Crystal, Symmetry, System, Theory, γ_surf [J/m2]
CaScHf3N5, C2/m, (100) surface, r2SCAN meta-GGA, 1.05